Calculated properties

Formula & System & Method & Remark & Result \\
\hline
gaseous CH2FCH=CH2 & name: 3-fluoropropene & PBE0-D3(BJ)//ωB97X-D3(BJ) & not checked against measurements; the ion is at best metastable & AEA to a weakly bound anionic complex of fragments -0.18 eV; E(neutral) − E(anion) at the optimised anion geometry (weakly bound fragments) 3.39 eV \\
gas-phase ion-pair formation e⁻ + WPhCl5 → WPhCl4⁺ + Cl⁻ + e⁻ & - & PBE0-D3(BJ)//ωB97X-D3(BJ) & not checked against measurements & reaction threshold energy from thermochemistry at 0 K 6.11 eV \\
elemental silicon (Si) & substitutional Cr atom, charge-neutral, N↑ − N↓ = 2 & r²SCAN + T-matrix and Boltzmann transport & this method missed its lab check; leaves out scattering by the defect's spin or reorientation & critical defect concentration for a 10% drop in κ_L at 300 K 5.4e+18 cm^-3; critical defect concentration for a 50% drop in κ_L at 300 K 1.1e+20 cm^-3 \\
a-SiO₂ (F coverage: 4.1 nm⁻²) & reaction aniline → NHPh* + H* (by N-H scission, opening one of the surface's Si-O bonds), 1.45 nm² periodic slab model & ωB97M-V//r²SCAN+rVV10 & not checked against measurements; one patch of a glass that a learned potential made; the slab has a lower form & energy change of reaction from isolated reactants to adsorbed products -0.33 eV \\
Ga₂O₃ with an amorphous structure & O atom (bonded to 3 Ga; 2.59 Å from the defect) at an O vacancy (charge 0; the missing O was bonded to 2 Ga; nearest metals Ga at 1.3 Å, Ga at 1.6 Å, Ga at 3.0 Å, Ga at 3.5 Å and Ga at 3.7 Å) & LAK on r²SCAN geometries & such values missed their lab check; a learned potential made the glass; includes a lasting rearrangement of the glass & ¹⁷O quadrupolar coupling constant C_Q 3.23 MHz \\
wurtzite ZnO containing 16.7 at.% magnesium relative to total cations & (0001) thin film under +2% biaxial strain, one quasirandom Zn₄₀Mg₈O₄₈ supercell, monodomain state & r²SCAN+rVV10 & not checked against measurements & C11 203 GPa; C12 120 GPa; C13 108 GPa; C33 165 GPa; C44 45 GPa \\
Ru(dmbd) adsorbed on Al-terminated RuAl(100) & dmbd: 2,3-dimethylbutadiene & RPBE//rev-vdW-DF2 & the same calculation in rev-vdW-DF2 missed its lab check & formation energy with Ru(s), CH₄(g) and H₂(g) as reference states 6.06 eV \\
Cu/Rh(111) (single Cu adatom, 0.25 ML N) & - & RPBE & the same calculation in r2SCAN+rVV10 missed its lab check on metal adatoms; the added element's arrangement is assumed & atomic adsorption energy with respect to the isolated atom (negative means binding) -2.329 eV \\
gallium-doped tetragonal ZrO₂ (space group P42/nmc) with Ga on 6.25% of its cation sites and compensating vacancies on 1.56% of its O sites & coherent with the (001) plane of the polar phase at -2% biaxial strain, in its own most stable orientation, one SQS supercell (Zr₃₀Ga₂O₆₃) & DFT-LDA & the same calculation in r2SCAN+rVV10 missed its lab check & average clamped static dielectric constant 32.3; static permittivity normal to the film at fixed strain, with its fourfold axis in the film's plane 37.3; smallest principal component of the clamped static dielectric tensor 21.7; intermediate principal low-frequency dielectric constant at constant strain, ionic plus electronic 37.1; maximum principal value of the clamped static dielectric tensor (constant strain) 38.1 \\
(Gd, H) co-doped anatase TiO₂ (1 Gd_Ti + 1 H_i in 8 f.u.) & most stable arrangement identified, P1 cell fully relaxed at 0 GPa, ideal anatase axis convention with a ≤ b & r²SCAN+rVV10 & not checked against measurements & cell parameter a 3.760 Å; lattice parameter b 3.781 Å; lattice constant c 10.196 Å; V/Z 36.22 Å³; maximum deviation from 90° of the angles between lattice vectors 1.3 degrees \\
O at the Σ13 (510)[001] symmetric tilt grain boundary in bcc Mo & interstitial, 3.95 solute atoms per nm² & PBEsol + Landauer transport & the same calculation in r2SCAN missed its lab check on pure metals' clean boundaries; the solute changed the boundary's structure; may not be converged & solute-induced increase in specific grain boundary resistance 0.408 fΩ m²; area-normalized resistance 0.968 fΩ m²; mean probability of electron backscattering at the interface 55.2 %; G/A (Landauer) 0.5699 ×10¹⁵ S/m² \\
amorphous Al2O3 with 7.2 OH per nm² & reaction O-H* + AlMe2(OiPr) → O-AlMe2* + iPrOH (AlMe2(OiPr) = isopropoxodimethylaluminium) at a full inhibitor layer of aniline (bound by aniline + OH* → C6H6N* + H2O; 4.5 per nm²), less one molecule per cell,, 1.11 nm² cell & HSE06-D3(BJ)//r²SCAN+rVV10 & not checked against measurements; an unconfirmed saddle; one patch of a glass that a learned potential made; the slab has a lower form & transition-state energy referenced to the reactants at infinite separation -0.17 eV; barrier height measured from the adsorbed state 0.89 eV; change in transition-state energy due to the inhibitor (inhibited − uninhibited, most favorable site on each) 2.24 eV \\
V_O near the a-Al₂O₃/a-InGaZn₄O₇ interface & distance to interface 1 = 6.4 Å, in a-InGaZn₄O₇, nearest neighbors 1 × Ga, 1 × In, 2 × Zn & HSE06 hybrid DFT & one site in one model & total spin magnetic moment (q = +2) 0.00 μB; shortest Zn-Zn distance across the vacancy in charge state +2 3.23 Å \\
amorphous WO₃ with 4.1 OH/nm² (model of the native oxide on W) & reaction Ru(dmpd)2 → C14H21Ru* + H* (by C-H scission; Ru(dmpd)2 = bis(2,4-dimethylpentadienyl)ruthenium), 1.46 nm² periodic slab model & optB88-vdW//r²SCAN+rVV10 & r2SCAN+rVV10 missed its lab check on barriers; a higher saddle may lie on the way; an unconfirmed saddle; one patch of a glass that a learned potential made & barrier height measured from the adsorbed state 2.03 eV; transition-state energy referenced to the reactants at infinite separation 0.68 eV \\
Ir(CH3NC(CH2)NCH3) adsorbed on Si-terminated IrSi(011) (axes b < a < c) & - & RPBE//rev-vdW-DF2 & the same calculation in rev-vdW-DF2 missed its lab check & E_f (vs. Ir(s), CH₄(g), NH₃(g), H₂(g)) 5.91 eV \\
interstitial F in the stack W(110)/amorphous HfO₂/W(110), with 6.2 additional O/nm² & d = 2.2 Å from the electrode's outermost plane, interface 1, 8.8×10¹³ cm^-2 & LAK & one site in one model & change in the electrode's Bader electron count caused by the defect -0.53; Bader partial charge of F -0.80 e \\